formula  space group  case  functional  remark  E_surf [J m⁻²]
rhombohedral AlTc2Mo2Ti2  R-3m  (10-14)-oriented surface  DFT-r2SCAN  -  2.67
cubic BeCo2W  Fm-3m  (3 3 1)-oriented surface  DFT-r2SCAN  -  3.21
Sr4Ti3Nb2O15  R-3m  (11-26) surface  DFT-r2SCAN  perhaps lowered by a distortion  1.27
orthorhombic Cd2Mg2TeS3  Pmn2_1  (2 1 0)-oriented surface  r2SCAN+rVV10  -  0.52
rhombohedral AlCoMo4Ti2  R-3m  (10-10)-oriented surface  DFT-r2SCAN  -  2.71
rhombohedral Ta3AlAg3LaO12  R-3c  (10-10)-oriented surface  DFT-r2SCAN  -  1.09
Nd3Os4Ge13  Pm-3n  (111) surface  DFT-r2SCAN  -  1.36
orthorhombic AlSi4C4N  Cmc2_1  (0 1 0)-oriented surface, another cut  DFT-r2SCAN  -  2.56
tetragonal Pb2In2LaK  I4/mmm  (0 0 1)-oriented surface  r2SCAN+rVV10  -  0.35
tetragonal BiOCl  P4/nmm  (001) surface  DFT-r2SCAN  -  0.08
Ca5Mg4V6O24  C2  (120) surface  DFT-r2SCAN  may be polar  0.86
γ-Mg2GeO4  -  (1 0 0)-oriented surface  DFT-r2SCAN  -  1.66
triclinic ReTa2RhBi12O28  P1  (0 0 1)-oriented surface  DFT-r2SCAN  -  0.62
orthorhombic Mn4GeP  Pnma  (0 1 3)-oriented surface  DFT-r2SCAN  -  1.37
tetragonal Cu2LiSbS4  I-42m  (0 0 1)-oriented surface  r2SCAN+rVV10  may be polar  0.88
rhombohedral MgHfB2O6  R-3  (2-1-16)-oriented surface  r2SCAN+rVV10  -  1.34
tetragonal TaHfC2  I4_1/amd  (0 0 1)-oriented surface  DFT-r2SCAN  -  1.76
Ta5PtZn2  P-4m2  (210) surface  DFT-r2SCAN  -  2.36
hexagonal Os2LaB2  P6_222  (10-10)-oriented surface  r2SCAN+rVV10  -  2.01
Be3GePN5  Pna21  (110) surface  DFT-r2SCAN  -  1.91
hexagonal Y5Ge3  P6_3/mcm  (10-11)-oriented surface  DFT-r2SCAN  -  1.35
tetragonal CuSr2TeF3  P4/nmm  (1 0 3)-oriented surface  DFT-r2SCAN  -  0.39
rhombohedral C8O15Te  R3  (0001)-oriented surface  DFT-r2SCAN  -  0.01
rhombohedral TiBe2O4  R-3  (11-20)-oriented surface  DFT-r2SCAN  -  1.23
CsCl-type PdLi  Pm-3m  (1 0 0)-oriented surface  DFT-r2SCAN  -  1.24
orthorhombic RbSiF5  P2_12_12_1  (1 1 0)-oriented surface  r2SCAN+rVV10  perhaps lowered by a distortion  0.24
monoclinic Ir8Sc7Cu15O30  C2/m  (0 2 1)-oriented surface  DFT-r2SCAN  may be polar  1.35
tetragonal Na3ON3  P4/mbm  (0 0 1)-oriented surface  r2SCAN+rVV10  -  0.39
hexagonal GaRh2Mg  P6_3/mmc  (11-20)-oriented surface  DFT-r2SCAN  -  1.45
inverse spinel Fe2MgO4  Imma  (1 0 3)-oriented surface  DFT-r2SCAN  may be polar  1.65
rhombohedral W6MnO12  R-3  (4-1-32)-oriented surface  DFT-r2SCAN  -  0.97
rhombohedral Ni3Sc  R-3m  (11-23)-oriented surface  DFT-r2SCAN  -  2.22